DFT results

Within HSE06, V_Al near the interface of coherently strained Al0.25Ga0.75N on GaN(0001) (1.6 Å deep on the Al0.25Ga0.75N side of interface 1 with Ga-polar (0001) GaN, 4 N neighbours) (remark: one site in one model; the defect moves or rebonds away from this site) is found to have a total spin magnetisation in charge state +2 of 1 Bohr magnetons, a closest N–N distance across the vacancy at charge +2 of 1.41 angstrom and a largest atomic Hirshfeld spin population, on N, charge state +2 of 0.42 Bohr magnetons.
Within HSE06, an B-for-Ge substitution at the (Ge2O)≡Ge• dangling-bond site near HfO2 on Ge(001) (0.3 Å inside the Ge from interface 2, where its bottom (001) surface meets HfO2) (remark: one site in one model) is found to have a total spin magnetisation in charge state -1 of 1 Bohr magnetons, a shortest interatomic distance from the B atom to a bonded neighbour, Ge, charge state -1 of 2.039 angstrom, a q_IAO(B), charge state -1 of -0.17 e and a largest atomic Hirshfeld spin population, on B, charge state -1 of 0.62 Bohr magnetons.
interstitial hydrogen near the interface of a HfO2/SiO2 stack on Si0.75Ge0.25(001) strained to the Si lattice (interface 1 (upper Si0.75Ge0.25(001) against SiO2) + 1.3 Å into a-SiO2, 1 Si bonds at charge +1, 1 Si bonds at charge -1) was studied in HSE06 (remark: one site in one model; its rebonding leaves an atom further out short of a bond), where its total spin magnetisation in charge state +1 equals 0.00 Bohr magnetons, its shortest interatomic distance from the H atom to a bonded neighbour, Si, charge state +1 equals 1.474 angstrom and its q_IAO(H), charge state +1 equals -0.14 e.
Within HSE06, N on O's site near the interface of amorphous Al2O3 on amorphous In3GaZn2O8 (2.4 Å into the amorphous In3GaZn2O8 from interface 1, at a site bonded to 2 Ga + 1 Zn) (remark: one site in one model) is found to have a total spin magnetisation in charge state -1 of 0.00 Bohr magnetons, a shortest interatomic distance from the N atom to a bonded neighbour, Ga, charge state -1 of 1.842 angstrom and a q_IAO(N), charge state -1 of -1.07 e.
V_O with added N near the a-Al2O3/a-InGaZnO4 interface (6.6 Å into the a-InGaZnO4 from interface 2) was studied in HSE06 (remark: one site in one model; the defect moves or rebonds away from this site), where its total spin magnetisation in charge state +5 equals 0.00 Bohr magnetons, its shortest interatomic distance from the N atom to a bonded neighbour, O, charge state +5 equals 1.220 angstrom and its q_IAO(N), charge state +5 equals 0.35 e.
a Si dangling bond (backed by two N and one O) with added O near the interface of Si4O5N2 on Si(001) (4.1 Å into the a-Si4O5N2 from interface 1) was studied in HSE06 (remark: one site in one model; the passivant also bonds to other atoms; its rebonding leaves an atom further out short of a bond), where its total spin magnetisation in charge state 0 equals 1 Bohr magnetons, its shortest interatomic distance from the O atom to a bonded neighbour, Si, charge state 0 equals 1.646 angstrom, its q_IAO(O), charge state 0 equals -0.92 e and its largest atomic Hirshfeld spin population, on Si, charge state 0 equals 0.55 Bohr magnetons.
interstitial H near the SiO2/Si(110) interface (d = 1.3 Å from interface 1 into a-SiO2, bonding: 2 Si (q = +1), 1 Si (q = -1)) was studied in HSE06 (remark: one site in one model; its rebonding leaves an atom further out short of a bond), where its total spin magnetisation in charge state 0 equals 1 Bohr magnetons, its shortest interatomic distance from the H atom to a bonded neighbour, Si, charge state 0 equals 1.491 angstrom, its q_IAO(H), charge state 0 equals -0.11 e and its largest atomic Hirshfeld spin population, on Si, charge state 0 equals 0.50 Bohr magnetons.
interstitial C near the interface of HfO2/SiO2 on Si(001) (model 2) (0.1 Å into the amorphous SiO2 from interface 3, the second interface of SiO2 with HfO2, bonded to 2 O + 1 Si at charge +2, bonded to 1 Hf + 1 O + 1 Si at charge -1) was studied in HSE06 (remark: one site in one model), where its total spin magnetisation in charge state 0 equals 0.00 Bohr magnetons, its shortest interatomic distance from the C atom to a bonded neighbour, O, charge state 0 equals 1.255 angstrom and its q_IAO(C), charge state 0 equals -0.19 e.
Within HSE06, N on Si's site with added H near the interface of nitrided SiO2 on 4H-SiC(11-20) (2.3 Å on the 4H-SiC side of interface 1) (remark: one site in one model; the passivant doesn't stay bonded at the defect) is found to have a total spin magnetisation in charge state 0 of 0.00 Bohr magnetons.
Within HSE06, an O vacancy with 2 N in place of 2 O beside it near the interface of orthorhombic Hf0.5Zr0.5O2(100) on amorphous Al2O3 (0.0 Å into the amorphous Al2O3 from interface 1) (remark: one site in one model; involves a charge at which two N have bonded as N2 or its anion) is found to have a total spin magnetisation in charge state +3 of 1 Bohr magnetons and a largest atomic Hirshfeld spin population, on N, charge state +3 of 0.46 Bohr magnetons.
a Ge vacancy near the interface of SiO2 on Si0.5Ge0.5(001) strained to Si (4.9 Å into the Si0.5Ge0.5 from interface 2, at a site bonded to 2 Ge + 2 Si) was studied in HSE06 (remark: one site in one model), where its total spin magnetisation in charge state -1 equals 1 Bohr magnetons, its min. Si-Ge distance across vacancy (charge state -1) equals 2.89 angstrom and its largest atomic Hirshfeld spin population, on Si, charge state -1 equals 0.22 Bohr magnetons.
Mn on B's site in free-standing monolayer h-BN was studied in HSE06 (remark: such sites, shapes and spins missed their lab check), where its M_tot (spin only, q = -1) equals 5 Bohr magnetons, its nearest-neighbour Mn–N distance in charge state -1 equals 1.94 angstrom and its Bader charge of the Mn atom in charge state -1 equals 1.27 e.
interstitial O near the GeO2/Ge(001) interface (depth 1.2 Å in Ge (interface 1), bonded to 2 Ge in charge state 0 and to 2 Ge in charge state -2) was studied in HSE06 (remark: one site in one model; the defect moves or rebonds away from this site), where its total spin magnetisation in charge state -2 equals 0.00 Bohr magnetons, its shortest interatomic distance from the O atom to a bonded neighbour, Ge, charge state -2 equals 1.748 angstrom and its q_IAO(O), charge state -2 equals -0.84 e.
Within HSE06+D3(BJ), an O vacancy with 2 La in place of 2 Hf beside it near the interface of amorphous HfO2 on monolayer MoS2 (1.1 Å into the a-HfO2 from interface 1) (remark: one site in one model) is found to have a total spin magnetisation in charge state +2 of 0.00 Bohr magnetons.
an As vacancy near the interface of pseudomorphic In0.5Al0.5As on In0.5Ga0.5As(001) (3.7 Å into the In0.5Ga0.5As from interface 1, at a site bonded to 2 Ga + 2 In) was studied in HSE06 (remark: one site in one model), where its total spin magnetisation in charge state +1 equals 0.00 Bohr magnetons and its closest In–In distance across the vacancy at charge +1 equals 3.05 angstrom.
a near-interface Si vacancy in Si3N4/Si(001) (9.3 Å on the Si side of interface 1, site bonded to 4 Si atoms) was studied in HSE06 (remark: one site in one model; the defect moves or rebonds away from this site), where its total spin magnetisation in charge state -1 equals 1 Bohr magnetons, its closest Si–Si distance across the vacancy at charge -1 equals 2.41 angstrom and its largest atomic Hirshfeld spin population, on Si, charge state -1 equals 0.43 Bohr magnetons.
Within HSE06, an interstitial O defect in the near-interface region of an amorphous Al2O3/bixbyite In2O3(001) stack (0.0 Å into the amorphous Al2O3 from interface 2, bonded to 1 Al + 1 In + 1 O at charge +2, bonded to 4 In at charge -2) (remark: one site in one model; the defect moves or rebonds away from this site; its depth differs with its charge) is found to have a total spin magnetisation in charge state -2 of 0.00 Bohr magnetons, a shortest interatomic distance from the O atom to a bonded neighbour, In, charge state -2 of 2.130 angstrom and a q_IAO(O), charge state -2 of -0.83 e.
N on O's site with added H near the interface of amorphous Al2O3 on amorphous InGa3Zn2O8 (0.2 Å into the amorphous InGa3Zn2O8 from interface 1) was studied in HSE06 (remark: one site in one model; the passivant doesn't stay bonded at the defect), where its total spin magnetisation in charge state +2 equals 0.00 Bohr magnetons.
Within HSE06-D3(BJ) on r2SCAN+rVV10 geometries, a free-standing 1H-WSe2 monolayer with one top-face Se monovacancy and a single H atom on the sheet (at the maximum of the minimum-energy path through the sheet) (remark: the highest hop lies on one face, not in the crossing) is found to have a total magnetic moment μ_tot (spin contribution) of 1 Bohr magnetons, a size of the largest atomic magnetic moment antiparallel to the main moment, integrated over its PAW sphere of 0.09 Bohr magnetons, a maximum local moment magnitude, PAW-sphere integrated of 0.48 Bohr magnetons and a theoretical gap between the highest occupied and lowest unoccupied states at Γ for a sheet supercell of 80 atoms of 1.04 eV.
Si on Hf's site near the interface of HfO2 on Si(001) (in a-HfO2 at a distance of 6.2 Å from interface 1, where the upper Si(001) surface meets HfO2, at a position bonded to 6 O) was studied in HSE06 (remark: one site in one model), where its total spin magnetisation in charge state 0 equals 0.00 Bohr magnetons, its shortest interatomic distance from the Si atom to a bonded neighbour, O, charge state 0 equals 1.603 angstrom and its q_IAO(Si), charge state 0 equals 1.67 e.
Within HSE06+D3(BJ), a near-interface hydrogen interstitial in a-Al2O3/ML-WSe2 (interface 2, 0.4 Å deep in monolayer WSe2, binds 1 O when in charge state +1 and 1 Al when in charge state -1) (remark: one site in one model) is found to have a total spin magnetisation in charge state 0 of 1 Bohr magnetons, a shortest interatomic distance from the H atom to a bonded neighbour, Se, charge state 0 of 1.560 angstrom, a q_IAO(H), charge state 0 of -0.02 e and a largest atomic Hirshfeld spin population, on W, charge state 0 of 0.57 Bohr magnetons.
an O vacancy with added F near the interface of SiO2 on Si0.75Ge0.25(001) strained to Si (0.3 Å into the Si0.75Ge0.25 from interface 1) was studied in HSE06 (remark: one site in one model), where its total spin magnetisation in charge state +1 equals 0.00 Bohr magnetons, its shortest interatomic distance from the F atom to a bonded neighbour, Si, charge state +1 equals 1.788 angstrom and its q_IAO(F), charge state +1 equals -0.46 e.
(V_O + F) near the interface of amorphous SiO2 with overlying monoclinic HfO2(001) (6.2 Å into the a-SiO2 from interface 1) was studied in HSE06 (remark: one site in one model), where its total spin magnetisation in charge state 0 equals 1 Bohr magnetons, its shortest interatomic distance from the F atom to a bonded neighbour, Si, charge state 0 equals 1.576 angstrom, its q_IAO(F), charge state 0 equals -0.54 e and its largest atomic Hirshfeld spin population, on Si, charge state 0 equals 0.68 Bohr magnetons.
Within HSE06, near-interface Ga_Si in an a-SiO2/a-InGaZnO4 stack (0.3 Å deep in the a-SiO2 layer measured from interface 2, bonded to 4 O) (remark: one site in one model) is found to have a total spin magnetisation in charge state -1 of 0.00 Bohr magnetons, a shortest interatomic distance from the Ga atom to a bonded neighbour, O, charge state -1 of 1.788 angstrom and a q_IAO(Ga), charge state -1 of 1.14 e.
Within rev-vdW-DF2 on r2SCAN+rVV10 geometries, one Cl atom on free-standing graphene with a divacancy whose 4 rim atoms each carry one H (position: landing site) is found to have a total magnetic moment μ_tot (spin contribution) of 0.98 Bohr magnetons.
Ga on Sn's site beside a vacancy of S in free-standing monolayer 1T-SnS2 was studied in HSE06 (remark: such sites, shapes and spins missed their lab check), where its M_tot (spin only, q = 0) equals 1 Bohr magnetons, its nearest-neighbour Ga–S distance in charge state 0 equals 2.31 angstrom, its Bader charge of the Ga atom in charge state 0 equals 1.37 e, its M_tot (spin only, q = -1) equals 0.0 Bohr magnetons, its nearest-neighbour Ga–S distance in charge state -1 equals 2.30 angstrom and its Bader charge of the Ga atom in charge state -1 equals 1.37 e.
Within HSE06, OH substituting for Te in freestanding single-layer GaTe (remark: such sites, shapes and spins missed their lab check) is found to have a M_tot (spin only, q = +1) of 0.0 Bohr magnetons, a M_tot (spin only, q = 0) of 1 Bohr magnetons and a M_tot (spin only, q = -1) of 0.0 Bohr magnetons.
Within HSE06, an Al vacancy near the interface of SiO2 on the polar faces of Al0.25Ga0.75N (3.9 Å into the Al0.25Ga0.75N from interface 2, the N face, (000-1), of Al0.25Ga0.75N against SiO2, at a site bonded to 4 N) (remark: one site in one model) is found to have a total spin magnetisation in charge state 0 of 3 Bohr magnetons, a closest N–N distance across the vacancy at charge 0 of 3.48 angstrom and a largest atomic Hirshfeld spin population, on N, charge state 0 of 0.74 Bohr magnetons.
Within HSE06, N on O's site near the interface of amorphous HfO2 on amorphous InGaZn4O7 (2.9 Å into the amorphous InGaZn4O7 from interface 2, at a site bonded to 1 Ga + 3 Zn) (remark: one site in one model; its depth differs with its charge) is found to have a total spin magnetisation in charge state +1 of 0.00 Bohr magnetons, a shortest interatomic distance from the N atom to a bonded neighbour, O, charge state +1 of 1.463 angstrom and a q_IAO(N), charge state +1 of -1.10 e.
Within HSE06+D3(BJ), V_O near the a-SiO2/1L-MoS2 interface (4.1 Å deep in the a-SiO2 layer measured from interface 1, bonded to 2 Si) (remark: one site in one model) is found to have a total spin magnetisation in charge state 0 of 0.00 Bohr magnetons and a closest Si–Si distance across the vacancy at charge 0 of 2.39 angstrom.
Within HSE06, V_N defect in the interface region of Si3N4 on GaN(1-100) (depth 4.4 Å in GaN from interface 2, 4 Ga nearest neighbours) (remark: one site in one model) is found to have a total spin magnetisation in charge state -1 of 0.00 Bohr magnetons and a closest Ga–Ga distance across the vacancy at charge -1 of 2.70 angstrom.
one P atom on suspended single-layer 1H-MoS2 with one upper-face S replaced by O (site reached from the underside) was studied in RPBE-D3(0) on r2SCAN+rVV10 geometries, where its total magnetic moment μ_tot (spin contribution) equals 1 Bohr magnetons.